DFT results

When a two-dimensional crystal of MoSeTe in P3m1 (1 layer) is calculated with DFT-LDA (remark: doubtful: it includes the strain energy of another functional's geometry), the E_f is -0.43 eV per atom.
We ran optB88-vdW on ScGaN2 in R-3m (remark: doubtful: it includes the strain energy of another functional's geometry) and found that its E_f is -1.12 eV per atom.
When Pt2AgCu3 in Amm2 is calculated with DFT (PBEsol), the E_f is -0.04 eV per atom.
When ScBiGa2O6 in R3 is calculated with MACE-MPA-0 (machine-learned potential), the E_f is -2.19 eV per atom.
We ran SevenNet-l3i5 (machine-learned potential) on SnCuO2 in P4mm (remark: doubtful: it includes the strain energy of another functional's geometry) and found that its E_f is -0.85 eV per atom.
When Bi4S3Te3 in C2/m is calculated with PET-MAD-S 1.6+D3(BJ) (machine-learned potential), the E_f is -0.37 eV per atom.
We ran DFT (PBE) on InGa3Sb4 in Amm2 and found that its E_f is -0.15 eV per atom.
When alpha-quartz silicon dioxide is calculated with DFT (PBE), the E_f is -2.69 eV per atom. In the lab, it shows a formation enthalpy of -910.86 kJ/mol (low quartz, 298.15 K, fluorine combustion calorimetry).
When Sc6Y3GaN10 in Amm2 is calculated with DFT (PBEsol), the E_f is -1.76 eV per atom.
We ran r2SCAN meta-GGA on ZrTa2C3 in P-3m1 and found that its E_f is -0.88 eV per atom.
When scandium tantalate in Cmc21 is calculated with revPBE, the E_f is -3.09 eV per atom.
We ran PBE+D3 on a sheet of TlGaSeTe in P-3m1 (1 layer) (remark: doubtful: it includes the strain energy of another functional's geometry) and found that its E_f is -0.17 eV per atom.